{"formula": "beta-BiI", "case": "+3.6% (100) biaxial strain, out-of-plane dimension fixed", "xc": "PET-MAD-S 1.6+D3(BJ) (machine-learned potential)", "E_strain [meV atom⁻¹]": 10.20, "mean in-plane stress (negative in compression) [GPa]": 1.024}
{"formula": "hexagonal CrN2W", "sg": "P-6m2", "case": "(0001) in-plane biaxial strain of -1%", "xc": "revPBE", "total magnetic moment per atom [μ_B/atom]": 0.25}